Crystal	Symmetry	Case	Theory	Remark	Formation energy [eV/atom]
monoclinic Li₂LaBiSe₄	P2/m, No. 10	-	PBEsol	-	-1.21
orthorhombic Zr₂SnPt	Amm2, No. 38	3/3 superlattice	MACE-MPA-0 (machine-learned potential)	-	-0.72
tetragonal Hg₂SnGeAs₄	I4̄, No. 82	-	r²SCAN	-	-0.02
cubic Ta₃Zn	Pm3̄n, No. 223	-	HSE06	doubtful: it includes the strain energy of another functional's geometry	0.09
CsAlAsH	P3m1	-	RPA@r2SCAN	-	-0.60
tetragonal ordered Al₀.₅Ga₀.₅Te	P4/nmm, No. 129	2/2 superlattice	LDA	doubtful: it includes the strain energy of another functional's geometry	-0.26
tetragonal SrZnIn₂Pb	I4mm, No. 107	-	PET-OMat-S (machine-learned potential)	-	-0.26
hexagonal Ti₂Sb	P6₃/mmc, No. 194	-	r²SCAN	-	-0.41
tetragonal MoCr₅AlGa	P4̄m2, No. 115	2/2 superlattice	MACE-MPA-0 (machine-learned potential)	-	-0.03
cubic MnNbCo₄	F4̄3m, No. 216	1/1 superlattice	OFR2	doubtful: it includes the strain energy of another functional's geometry	-0.13
orthorhombic BaPtGaSnGe	Aem2, No. 39	1/1 superlattice	LDA	doubtful: it includes the strain energy of another functional's geometry	-0.72
HfTiZnN	P2/m	1 + 1 superlattice	PBEsol	-	-1.09
orthorhombic Ta₄VW	Pmmm, No. 47	2/2 superlattice	r2SCAN+D3(BJ)-ATM	-	-0.02
tetragonal MoWAg₂CuAl₃	P4mm, No. 99	1/1 superlattice	OFR2	doubtful: it includes the strain energy of another functional's geometry	0.17
tetragonal ZrRu₂Si₂	I4/mmm, No. 139	-	rMS-RPBEl	doubtful: it includes the strain energy of another functional's geometry	-0.79
monoclinic Ca₆SeTeS₄	C2, No. 5	-	BLYP	doubtful: it includes the strain energy of another functional's geometry	-2.13
orthorhombic Ti₃Sn	-	-	r2SCAN+SOC	doubtful: it includes the strain energy of another functional's geometry	-0.34
tetragonal Cd₂OTe	I4̄2d, No. 122	-	TPSS	doubtful: it includes the strain energy of another functional's geometry	-0.63
tetragonal BaAuP	I4̄m2, No. 119	-	LDA	doubtful: it includes the strain energy of another functional's geometry	-0.85
orthorhombic Y₂GaSn₂	Immm, No. 71	-	r2SCAN+D3(BJ)	doubtful: it includes the strain energy of another functional's geometry	-0.71
cubic ZrPtNiCd	F4̄3m, No. 216	-	r2SCAN-L	doubtful: it includes the strain energy of another functional's geometry	-0.50
tetragonal Sc₂HfZrN₄	P4/mmm, No. 123	2/2 superlattice	PBEsol	-	-2.10
tetragonal TaNbS	P4mm, No. 99	1/1 superlattice	rVV10	-	-0.66
orthorhombic CdSnSe	Cmme, No. 67	-	HSE06	doubtful: it includes the strain energy of another functional's geometry	-0.19